DFT results

With transition-state theory on optB88-vdW//r2SCAN+rVV10, we obtain for the reaction CoCp2 → C10H9Co* + H* (by C-H scission; CoCp2 = bis(cyclopentadienyl)cobalt) at a full inhibitor layer of aniline (bound by aniline → C6H6N* + ½ H2; 1.9 per nm²) on Ru(0001) (clean surface) (surface cell area 1.57 nm², p = 10 Pa) (remark: not checked against measurements; assumes that the H is carried off; with estimated vibrations) a log₁₀ of the net reaction rate per surface site (s⁻¹) at 150 °C, side reactions ignored of 4.3, a log₁₀ of the net reaction rate per surface site (s⁻¹) at 250 °C, side reactions ignored of 4.2 and a log₁₀ of the net reaction rate per surface site (s⁻¹) at 350 °C, side reactions ignored of 4.2.
With transition-state theory on optB88-vdW//r2SCAN+rVV10, we obtain for the reaction O-[C3H9Si]* + Co(iPr-amd)2 → O-Co(iPr-amd)* + [C3H9Si]iPr-amd (Co(iPr-amd)2 = bis(N,N'-diisopropylacetamidinato)cobalt) at a full inhibitor layer of (dimethylamino)trimethylsilane (bound by SiMe3(NMe2) + H* → SiC3H9* + C2H7N; 2.8 per nm²), less one molecule per cell, on amorphous SiO2 with 4.1 OH per nm² (1.45 nm² cell, gas at 10 Pa) (remark: not checked against measurements; a higher saddle may lie on the way; an unconfirmed saddle; one patch of a glass that a learned potential made; the separated products may be too high; the slab has a lower form; with estimated vibrations) a log₁₀ of the net reaction rate per surface site (s⁻¹) at 150 °C, side reactions ignored of -32.3, a log₁₀ of the net reaction rate per surface site (s⁻¹) at 250 °C, side reactions ignored of -27.1 and a log₁₀ of the net reaction rate per surface site (s⁻¹) at 350 °C, side reactions ignored of -23.5.
With transition-state theory on rev-vdW-DF2//r2SCAN+rVV10, we obtain for the reaction [C5H14NSi]* + Ta(NtBu)(NMe2)3 → NMe2* + [C5H14NSi]Ta(NtBu)(NMe2)2* (Ta(NtBu)(NMe2)3 = (tert-butylimido)tris(dimethylamido)tantalum) at a full inhibitor layer of (dimethylamino)trimethylsilane (bound by SiMe3(NMe2) → SiC5H14N* + ½ H2; 2.0 per nm²) on Mo(110) (clean surface) (surface cell area 1.54 nm², p = 10 Pa) (remark: not checked against measurements; an unconfirmed saddle; the product can fall back, so it assumes a further step that takes 1 s; with estimated vibrations) a log₁₀ of the net reaction rate per surface site (s⁻¹) at 150 °C, side reactions ignored of -25.3, a log₁₀ of the net reaction rate per surface site (s⁻¹) at 250 °C, side reactions ignored of -21.7 and a log₁₀ of the net reaction rate per surface site (s⁻¹) at 350 °C, side reactions ignored of -20.4.
With transition-state theory on optB88-vdW//r2SCAN+rVV10, we obtain for the reaction [C6H7N]* + HfCl4 → [C6H7N]·HfCl4 at a full inhibitor layer of aniline (bound by aniline → aniline*; 3.3 per nm²) on amorphous HfO2 with 6.7 F per nm² (1.19 nm² cell, gas at 10 Pa) (remark: not checked against measurements; an unconfirmed saddle; one patch of a glass that a learned potential made; the slab has a lower form; with estimated vibrations) a log₁₀ of the net reaction rate per surface site (s⁻¹) at 150 °C, side reactions ignored of -5.8, a log₁₀ of the net reaction rate per surface site (s⁻¹) at 250 °C, side reactions ignored of -3.7 and a log₁₀ of the net reaction rate per surface site (s⁻¹) at 350 °C, side reactions ignored of -2.2.